First-principles data

According to DD-r²SCANH, a barium substitutional on strontium in alpha-SrCN2 (1 in 8) has a theoretical widest gap near the Fermi level of 6.148 eV and a theoretical gap between filled and empty levels of 6.148 eV.

At the hybrid DFT (HSE06) level, Sn substituting for La in Ba2LaTaO6 in R-3 (1 in 4) shows a theoretical widest gap near the Fermi level of 1.716 eV, a net spin moment of the cell of 1 μB and a largest spin moment on one atom of 0.463 μB.

According to M05, Cd8SeTe7 in R3m has a theoretical widest gap near the Fermi level of 2.193 eV and a theoretical gap between filled and empty levels of 2.193 eV.

According to hybrid DFT (HSE06), an iron substitutional on silicon in MgCa2BaSi2O8 in P-3 (1 in 6) (remark: doubtful) has a theoretical widest gap near the Fermi level of 2.273 eV.

According to AM05, In4Ga3P6As in Imm2 has a theoretical widest gap near the Fermi level of 0.729 eV and a theoretical gap between filled and empty levels of 0.729 eV.

According to TASK, InSeS in P21/c has a theoretical widest gap near the Fermi level of 2.287 eV and a theoretical gap between filled and empty levels of 2.287 eV.

According to DSH, S substituting for N in CsCdN3O6 in R3 (16.7% S) has a theoretical widest gap near the Fermi level of 4.461 eV, a theoretical gap between filled and empty levels of 4.461 eV, a net spin moment of the cell of 1 μB and a largest spin moment on one atom of 0.200 μB.

According to DFT (LDA), ZrBaAs2O8 in P-3 has a theoretical widest gap near the Fermi level of 4.196 eV and a theoretical gap between filled and empty levels of 4.196 eV.